First-principles data

Q: What does PBE give for orthorhombic NbMgPBr [Pmm2] (lattice fixed to that of MgVPBr)?
A: The density of states within about 0.2 eV of the Fermi level is 1.024 states/eV per atom and the mean Fermi velocity is 2.012 10⁵ m/s.

Task: estimate the RPBE+U result for trigonal ZnSnO2 [P3m1].
Answer: mean electron mass 0.63 m_e